{"compound": "Ni3Pt", "space_group": "P4/mmm", "system": "(100) surface, ending in NiPt over 2 Ni and, on the other side, ending in 2 Ni over NiPt", "method": "r2SCAN meta-GGA", "γ_avg [J/m²]": 2.19, "average of the principal surface stresses (mean of both faces, tension positive) [N/m]": 1.1}
{"compound": "Ru2Ge3", "space_group": "Pbcn", "system": "As on Ge's site, site 8d at 0.07 0.22 0.96, in the growth that favours it most", "method": "r²SCAN with HSE06 band edges", "energy of defect formation with the Fermi level at the gap centre [eV]": 0.45}
{"compound": "Pu5Si3", "space_group": "#140", "system": "neutral vacancy on the Si sublattice, under Si-rich growth conditions, 4a site at x = 0, y = 0, z = 0.25", "method": "r2SCAN meta-GGA", "remark": "Another defect let the crystal relax to a form that is 8 meV per atom lower, so the crystal may be unstable, though in a metal so small a gain may come from the sampling of k-points", "formation energy [eV]": 1.9}
{"compound": "FePS", "space_group": "#14", "system": "substitutional Br impurity at the S site, at the chemical potential limit most favorable to the defect", "method": "r²SCAN with HSE06 band edges", "energy of defect formation with the Fermi level at the gap centre [eV]": 2.62}
{"compound": "Ca5Si2O8(CO3)", "space_group": "P21/c", "system": "Ca vacancy, site 4e at 0.33 0.01 0.13", "method": "r²SCAN with HSE06 band edges", "remark": "further charges may be stable", "zero-phonon line for electron capture in charge state -1 [eV]": 4.60, "reorganization energy for electron capture by the q = -1 defect [eV]": 1.42, "average phonon energy ⟨ħω⟩ for electron trapping at a defect of charge -1 [meV]": 69, "lower limit of the Huang-Rhys parameter for electron capture at q = -1": 20.6, "classical ΔE_b for nonradiative electron capture at charge -1 [eV]": 1.79, "luminescence band maximum for radiative capture of an electron by the defect with charge -1 [eV]": 3.19}
{"compound": "monoclinic WO3", "space_group": "#14", "system": "interstitial Cu", "method": "r²SCAN with HSE06 band edges", "remark": "further charges may be stable", "zero-phonon line for electron capture in charge state +3 [eV]": 2.08, "reorganization energy for electron capture by the q = +3 defect [eV]": 1.17, "luminescence band maximum for radiative capture of an electron by the defect with charge +3 [eV]": 0.91, "emission bandwidth at 300 K for electron capture by a center of charge +3 [eV]": 0.66}
{"compound": "K2SmP2S7", "space_group": "#5", "system": "(20-1) slab, outermost layer S, subsurface SmS3", "method": "r²SCAN+rVV10", "surface energy [J/m²]": 0.3}
{"compound": "Ba3CrO5", "space_group": "I4/mcm", "system": "(101) surface, ending in half a plane of O over O and Ba", "method": "r²SCAN+U", "outward displacement of the outermost O atoms relative to the slab centre [Å]": -0.48}
{"compound": "FeP3O11", "space_group": "#15", "system": "(010) slab, outermost layer O (out of PO3), subsurface 2 O, 2 O (out of PO3), 2 P, half a plane of O, 2 O, PO (out of PO3), 2 O, 2 Fe, 2 O, 2 O, PO2 (out of PO3) and 2 P", "method": "r²SCAN+U", "calculated E_g,surf [eV]": 1.19}
{"compound": "ZrNi2", "space_group": "#227", "system": "(111) slab, outermost layer Zr, subsurface Ni", "method": "r2SCAN meta-GGA", "work function [eV]": 4.0}
{"compound": "CdAlAsSe", "space_group": "#160", "system": "substitutional Li impurity at the Cd site", "method": "r²SCAN+rVV10 with HSE06 band edges", "remark": "further charges may be stable", "unpaired-spin count for q = 0": 1, "unpaired-spin count for q = -1": 0.00}
{"compound": "Pt3Ge2", "space_group": "Cmcm", "system": "neutral Pt vacancy, site 4c at 0 0.47 0.25, Pt-rich", "method": "r2SCAN meta-GGA", "ΔE_f without atomic relaxation [eV]": 1.02, "total moment difference (final − initial) [Bohr magnetons]": 0.0}
{"compound": "LaGeBO5", "space_group": "#144", "system": "Ge on the La site, at the chemical potential limit most favorable to the defect", "method": "r²SCAN with HSE06 band edges", "energy of defect formation with the Fermi level at the gap centre [eV]": 2.39}
{"compound": "Si-I", "system": "substitutional P atom, at the chemical potential limit most favorable to the defect", "method": "r²SCAN with HSE06 band edges", "remark": "further charges may be stable", "defect formation energy of the +1 charge state for E_F at the valence band edge [eV]": -0.31, "defect formation energy of the 0 charge state for E_F at the valence band edge [eV]": 0.81}
{"compound": "MgCdSi2P4", "space_group": "#82", "system": "(101) slab, outermost layer half a plane of P, subsurface Cd, from the bulk band edges", "method": "HSE06 hybrid DFT", "IP [eV]": 5.5}
{"compound": "Zn3TeSe2", "space_group": "#9", "system": "substitutional N impurity at the Te site", "method": "r²SCAN+rVV10 with HSE06 band edges", "(0/1-) CTL above the VBM [eV]": 0.06, "(0/1-) CTL below the CBM [eV]": 2.21}
{"compound": "La2Zn6Ge3", "space_group": "P-62m", "system": "(10-10) surface, ending in Ge over La", "method": "r2SCAN meta-GGA", "outward displacement of the outermost Ge atoms relative to the slab centre [Å]": 0.05}
{"compound": "HfSe3", "space_group": "P21/m", "system": "I on Se's site, site 2e at 0.74 0.25 0.45", "method": "HSE06 hybrid DFT", "(1+/0) CTL above the VBM [eV]": 0.90, "(1+/0) CTL below the CBM [eV]": 0.04}
{"compound": "PbAs2O6", "space_group": "#162", "system": "vacancy on the O sublattice, at the chemical potential limit most favorable to the defect", "method": "r²SCAN with HSE06 band edges", "remark": "further charges may be stable", "defect formation energy of the +2 charge state for E_F at the valence band edge [eV]": -1.64, "defect formation energy of the +1 charge state for E_F at the valence band edge [eV]": 0.57, "defect formation energy of the 0 charge state for E_F at the valence band edge [eV]": 2.40, "defect formation energy of the -1 charge state for E_F at the valence band edge [eV]": 4.90, "defect formation energy of the -2 charge state for E_F at the valence band edge [eV]": 7.36}
{"compound": "zircon-type HfSiO4", "system": "diffusion of interstitial Cu, q = +1", "method": "r2SCAN meta-GGA", "remark": "this method missed its lab check", "[0 0 1] migration barrier [eV]": 0.04}
{"compound": "In2AlN3", "space_group": "Cmc21", "system": "interstitial N", "method": "r²SCAN with HSE06 band edges", "emission bandwidth at 300 K for electron capture by a center of charge +2 [eV]": 0.64}
{"compound": "BiMnSnO6", "space_group": "P42nm", "system": "(110) surface, ending in O over O, O and Bi2Mn2Sn2O6", "method": "r2SCAN meta-GGA", "γ_avg [J/m²]": 0.68, "average of the principal surface stresses (mean of both faces, tension positive) [N/m]": 1.5}
{"compound": "CsCuUSe3", "space_group": "#63", "system": "(010) slab, outermost layer Cs, subsurface 2 Se", "method": "r²SCAN+rVV10", "surface energy [J/m²]": 0.4}
{"compound": "KNaNdTaO5", "space_group": "P4/nmm", "system": "W on Ta's site", "method": "r²SCAN with HSE06 band edges", "unpaired-spin count for q = +1": 0.00, "unpaired-spin count for q = 0": 1}
{"compound": "Rh8Zn5B4", "space_group": "Cmmm", "system": "(110) surface, ending in B over Rh", "method": "r2SCAN meta-GGA", "work function [eV]": 5.1}
{"compound": "BaCu8P4", "space_group": "I4/m", "system": "neutral Ba vacancy, Ba-rich", "method": "r2SCAN meta-GGA", "formation energy [eV]": 3.8}
{"compound": "MnCo6Al5", "space_group": "Cmmm", "system": "(001) surface, ending in half a plane of Al over 3 Co", "method": "r2SCAN meta-GGA", "magnetization integrated within the sphere around each topmost Mn atom [Bohr magnetons]": 3.26}
{"compound": "alpha-Cu2P2O7", "system": "(10-1) slab, outermost layer O, subsurface O (out of CuO), O (out of PO), P (out of PO), Cu (out of CuO) and O", "method": "r2SCAN meta-GGA", "outward displacement of the outermost O atoms relative to the slab centre [Å]": -0.23}
{"compound": "ErPtSb", "space_group": "F-43m", "system": "(110) surface, ending in ErPtSb over ErPtSb", "method": "r2SCAN meta-GGA", "remark": "4f levels left out", "calculated E_g,surf [eV]": 0.00}
{"compound": "CsMgH3", "space_group": "#166", "system": "substitutional Cu impurity at the Mg site, 6c site (0, 0, 0.38)", "method": "r²SCAN with HSE06 band edges", "remark": "further charges may be stable", "unpaired-spin count for q = +3": 0.00, "unpaired-spin count for q = +2": 1, "unpaired-spin count for q = +1": 0.00, "unpaired-spin count for q = 0": 1, "unpaired-spin count for q = -1": 0.00}
{"compound": "CaLaAl3O7", "space_group": "#35", "system": "(100) slab, outermost layer half a plane of O, subsurface AlO, from the bulk band edges", "method": "r2SCAN meta-GGA", "IP [eV]": 6.6}
{"compound": "YAl7N8", "space_group": "Cm", "method": "r2SCAN meta-GGA", "Al–N nearest-neighbor distance [Å]": 1.85, "Y–N nearest-neighbor distance [Å]": 2.13}